Computed values

Formula  Space group  System  Method  Result
BiAsTeSe2  R3m, #160  -  vdW-DF3-opt2  E_form -0.22 eV per atom
Y2CS(10-10) surface  P63/mmc, #194  -  r2SCAN  ionization energy (IE) calculated with a semilocal XC functional 4.14 eV; depth of the conduction band minimum below the vacuum level in semilocal DFT 3.80 eV
LiV72Ge23N24  Fmm2, #42  -  r2SCAN  volume per atom 11.8 A^3/atom
Na6MgTi3Si2O8(PO4)4  P1, #1  -  r2SCAN  G-modulus 58 GPa; E-modulus 145 GPa
SnB4O7  Pmn21  -  r2SCAN  volume per atom 8.5 A^3/atom
Cu16Al16TeSe16S15(10-1) surface  C2, #5  -  r2SCAN  surface energy 0.58 J/m^2
Re-Co compound Re7Co3  P21, #4  -  r2SCAN  mass per unit volume 18.32 g/cm^3; energy relative to the most stable decomposition products 60 meV per atom; cohesive energy per atom 6.65 eV per atom; N(EF) 0.79 per eV per atom
LaPd2B2C  I4/mmm  (213) surface  r2SCAN  surface energy 1.43 J/m^2
HfFeSi2 (hafnium iron silicide)  Immm, #71  -  r2SCAN  mass per unit volume 8.64 g/cm^3; energy relative to the most stable decomposition products 2 meV per atom; cohesive energy per atom 5.67 eV per atom; N(EF) 0.41 per eV per atom
BiCu8Ga7O16  C2/m  -  r²SCANh  volume per atom 11.5 A^3/atom
LaNi2Al3  Cmcm  (530) surface, no spin  r2SCAN  surface energy 1.63 J/m^2
Ti15IrSi16 (titanium iridium silicide)  Cm, #8  -  r2SCAN  G-modulus 92 GPa; E-modulus 232 GPa
Sc2GeTe4  C2/m  -  r2SCAN  calculated energy band gap 1.06 eV
Ni20Ga3B6  Fm-3m  -  r2SCAN  K0 238 GPa
Y(TeO3)F  P21/m  -  r2SCAN  E_form -2.66 eV per atom
BiAlSe3 (bismuth aluminum selenide)  Cmc21, #36  -  G0W0 with spin-orbit coupling  calculated energy band gap 1.91 eV